Simulation summary

* CuSiO3·H2O dioptase: optB88-vdW heat of formation -1.64 eV atom⁻¹ [expt.: formation enthalpy -324.8 kcal/mol for CuSiO3(H2O), or -1.761 eV/atom (dioptase)]
* CuP2 (P21/c): PBE heat of formation -0.14 eV atom⁻¹ [expt.: formation enthalpy -121 kJ/mol, or -0.418 eV/atom (298.15 K)]